ordered Ge0.25Si0.75O2 in P3, uniaxial strain ε = +0.8% along [0001] / LDA / m_e*: 1.30 m₀